{"compound": "O vacancy near the a-HfO2/monolayer-WSe2 interface", "system": "2.5 Å into the amorphous HfO2 from interface 1, at a site bonded to 3 Hf", "method": "HSE06+D3(BJ)", "remark": "one site in one model; a metastable level; this method missed its lab check", "Fermi level at the +1/0 charge-state crossover, relative to the monolayer WSe2 VBM [eV]": 1.55, "depth of the (+1/0) trap level below the conduction band edge of monolayer WSe2 [eV]": 0.20, "+1/0 trap level above the valence band edge of amorphous HfO2 [eV]": 3.90, "EC − Et (+1/0, a-HfO2) [eV]": 1.65}
{"compound": "Se vacancy plus one N atom near the interface of amorphous Al2O3 on monolayer WSe2", "system": "1.6 Å into the monolayer WSe2 from interface 1", "method": "TASK", "remark": "one site in one model; one charge is only metastable; includes a wider rearrangement of the stack; the same calculation in HSE06 missed its lab check", "Fermi level at the +1/0 charge-state crossover, relative to the monolayer WSe2 VBM [eV]": -0.21}